crystal; symmetry; system; method; remark; result
AgCd3PS6; Cc; neutral point defect Ag_{P}, calculated in a cell of 44 atoms; r²SCAN0; -; "computed widest gap near the Fermi level 2.076 eV; computed gap between filled and empty levels 1.168 eV"
(001) LaAuZn2 surface; Cmcm; slab thickness = 13.5 Å; GGA-PBEsol; -; surface energy 1.16 J/m2
AlGa3P2As2; P-1; -; HSE; -; "density 4.224 g/cm³; mean distance to the nearest neighbour 2.358 Å; lattice constant a 7.875 Å; lattice constant b 7.878 Å; lattice constant c 7.976 Å; mean distance from Ga to its 4 nearest neighbours 2.453 Å"
Zr5TiZn4; P4/mmm; neutral point defect V_{Zn} (site 1 of 2), calculated in a cell of 40 atoms; r²SCAN+SOC; -; density of states within about 0.4 eV of the Fermi level 0.846 states/eV per atom
TaNbMoAl9; Fmm2; point defect Pb_{Al} (next to 8 Al, 2 Mo and 2 Nb), substitution level 1/27; r²SCAN-L; -; density of states within about 0.4 eV of the Fermi level 0.360 states/eV per atom
BaV2P4O14; P-1; S substituting for O (site 5 of 7), 1 in 28; HSE; doubtful: it includes the strain energy of another functional's geometry; substitution energy 3.43 eV
WSe3O12; R-3; -; mBJ; -; hole mass (harmonic mean over directions) 2.762 m_e
(10-10) GaAl2N3 surface; P31m; slab thickness = 9.4 Å; EV93; -; electron affinity 2.57 eV
(010) AgZnGaTe3 surface; Cm; slab thickness = 6.5 Å; HSE12; doubtful: it includes the strain energy of another functional's geometry; surface energy 0.26 J/m2
Pd9AuSn2; P4/mmm; neutral point defect V_{Pd} (site 1 of 4), calculated in a cell of 24 atoms; HSE; -; density of states within about 0.4 eV of the Fermi level 0.414 states/eV per atom
Ti5V3Al2N6; P3m1; point defect Mn_{V} (site 1 of 3), 11.1% Mn doping; r²SCAN+rVV10; doubtful; "spin polarisation near the Fermi level 6.70 %; net spin moment of the cell 5.332 μB; largest spin moment on one atom 3.723 μB"
(10-10) Fe6Ge2P surface; P-62m; slab thickness = 10.9 Å; HSE; -; work function 4.55 eV
gasparite-(La) (LaAsO4); -; point defect Ge_{As}, substitution level 1/4; GGA-PBEsol; -; "net spin moment of the cell 1 μB; largest spin moment on one atom 0.318 μB"
fergusonite LuNbO4; -; point defect P_{O} (3-fold site), substitution level 1/16; HSE; -; "lattice constant a 7.142 Å; lattice constant b 11.17 Å; lattice constant c 5.146 Å; mean distance from the doped site to its nearest neighbour 2.397 Å; change in volume per atom 5.398 %"
Co7Al11Ge; P1; close pair; DFT-LDA; doubtful: it includes the strain energy of another functional's geometry; interaction energy of the pair (negative for attraction) 0.378 eV
(001) Rb2Te5 surface; C2/m; slab thickness = 15.3 Å; r²SCAN; -; electron affinity 2.88 eV